According to r2SCAN+rVV10, a slab model of the orthorhombic Pca21 ZrO2 (100) surface (free-standing, 6 cation layers) (polar axis c, 1×2 cell, bare, doped with 1 N for O and 1 F for O per 51 Å² cell, dopants in the outermost cation layer) (remark: not checked against measurements) has a d_min(N–F) of 3.06 Å and an average change in host bond vectors far from the dopant sites of 0.01 Å.